Sn3S2Se4 (P3m1); r2SCAN+D3(BJ); electron effective mass m*: 0.37 m0
tetragonal MnVCo$_{6}$Al$_{4}$ (I4/mmm); PBEsol; alloy formation enthalpy from the P4/mmm parent compounds MnCo$_{3}$Al$_{2}$ and VCo$_{3}$Al$_{2}$: -18.88 meV atom⁻¹; VRH Poisson's ratio: 0.280; v$_{L}$ (polycrystal): 7.013 km/s; polycrystalline shear wave velocity: 3.879 km/s; Debye temperature from elastic constants: 572.9 K
cubic NiAlP (F$\bar{4}$3m); LDA (remark: without LO-TO splitting); ω$_{max}$(Γ): 318 1/cm
rhombohedral NaIH$_{6}$ (R$\bar{3}$m); PET-MAD-S 1.6+D3(BJ) (machine-learned potential) (remark: doubtful: it relaxed to a cell whose proportions differ from the given one's by over 8%); V/N: 18 Å^3/atom
tetragonal Bi$_{2}$O$_{2}$Te (I4/mmm), uniaxial [001] strain of +3%; WC; calculated bandgap: 0.0 eV
tetragonal Hf$_{5}$Pd$_{3}$ (P4/mmm); HSE06; V/N: 19 Å^3/atom
Bi2Sc2AlN5 (R3m); PET-OMat-S (machine-learned potential); lowest zone-center optical phonon frequency (negative if imaginary): 51.69 1/cm
tetragonal FeSn$_{2}$ (I4/mcm); vdW-DF-C09 (remark: not the ground state); net magnetization: 0.6 μ_B/atom
TaZrSi (Fmmm); PBEsol (remark: doubtful: it relaxed to a cell whose proportions differ from the given one's by over 8%); V/N: 17 Å^3/atom
ordered Rb0.5K1.5NaAs (P3m1, trigonal); r2SCAN; lowest zone-center optical phonon frequency (negative if imaginary): 49.06 1/cm
orthorhombic Zr$_{2}$TaRu$_{6}$In$_{3}$ (Cmmm); HSE06; V/N: 16 Å^3/atom
trigonal ReWSe$_{3}$Te (P3m1); r2SCAN+D3(BJ) (remark: without LO-TO splitting); ω$_{max}$(Γ): 304 1/cm